formula & symmetry & system & functional & remark & formation energy [eV/atom] \\
\hline
In$_{5}$N$_{2}$As$_{2}$Sb & #8 & - & WC & doubtful: it includes the strain energy of another functional's geometry & 0.01 \\
MgHgS$_{2}$ & #11 & - & r2SCAN+rVV10 & - & -0.86 \\
Ti$_{3}$Ni$_{5}$Al$_{4}$ & #25 & - & PBEsol & - & -0.46 \\
VCdI$_{4}$ & #12 & - & HSE06+D3(BJ) & doubtful: it includes the strain energy of another functional's geometry & -1.17 \\
Zr$_{3}$IrPdIn$_{3}$ & #174 & - & SevenNet-l3i5 (machine-learned potential) & - & -0.59 \\
Na$_{6}$O$_{2}$ClBr & #65 & - & LAK & doubtful: it includes the strain energy of another functional's geometry & -1.69 \\
Mg$_{2}$Ir$_{4}$InGe$_{3}$ & #115 & - & r2SCAN & - & -0.33 \\
GaAl$_{4}$Sb$_{5}$ & #119 & - & PBEsol & - & -0.11 \\
Sb$_{4}$TeSe$_{3}$I$_{4}$ & #156 & - & TM & doubtful: it includes the strain energy of another functional's geometry & -0.40 \\
GaAlAsSb & P2/m & - & PET-OMAD-S (machine-learned potential) & - & -0.05 \\
BaGe2Te3 & P-3m1 & - & PBEsol & - & -0.56 \\
BiNiO$_{3}$ & #221 & - & SCAN & doubtful: it includes the strain energy of another functional's geometry & -1.04 \\
NaLuTe$_{2}$ & #166 & - & PBEsol & - & -1.24 \\
KScSeTe & R3m & - & LDA & - & -1.55 \\
NiAgRh$_{3}$ & #8 & - & PBEsol & - & 0.18 \\
Fe$_{10}$SnSi & #12 & - & r2SCAN & - & -0.04 \\
Yb$_{4}$SiSe$_{3}$ & #13 & - & PBEsol & - & -1.54 \\
Na$_{3}$FeO$_{4}$ & #139 & - & HSE06 & not the ground state & -1.20 \\
Ta$_{12}$Os$_{3}$Ir & #139 & - & PBEsol & - & -0.27 \\
InAl$_{2}$As$_{2}$Sb & #8 & - & mBEEF & doubtful: it includes the strain energy of another functional's geometry & -0.43 \\
CrRh$_{2}$ & #62 & - & MACE-MPA-0 (machine-learned potential) & - & -0.08 \\
Nb$_{2}$WIrO$_{8}$ & #44 & - & LDA & doubtful: it includes the strain energy of another functional's geometry & -2.37 \\
Y4S3O4 & Amm2 & - & vdW-DF-cx & doubtful: it includes the strain energy of another functional's geometry & -3.19 \\
half-Heusler TiCoAs & - & - & PET-OMat-S (machine-learned potential) & - & -0.83 \\
Hf$_{3}$Mn$_{2}$Co$_{2}$ & #12 & - & SevenNet-0 (machine-learned potential) & - & -0.07 \\
C$_{12}$H$_{14}$N$_{4}$O$_{6}$Zn & #2 & - & r2SCAN & doubtful: it includes the strain energy of another functional's geometry & -0.46 \\
Hf$_{3}$WN$_{6}$ & #36 & - & PET-OMAD-S (machine-learned potential) & - & -1.37 \\
Nb$_{3}$Co$_{4}$Ge$_{2}$Si$_{2}$ & #71 & - & r2SCAN & - & -0.48 \\
CuAg$_{7}$ & #225 & - & vdW-DF3-opt1 & doubtful: it includes the strain energy of another functional's geometry & 0.05 \\
Ca$_{2}$CuF$_{8}$ & #12 & - & AM05 & doubtful: it includes the strain energy of another functional's geometry & -2.73 \\
Au$_{2}$SnBi & #187 & P-6m2 configuration, 50% heteroatomic pairs & BEEF-vdW & - & -0.07 \\
HfW$_{2}$Se$_{4}$Te$_{2}$ & #156 & - & r2SCAN & doubtful: it includes the strain energy of another functional's geometry & -0.54 \\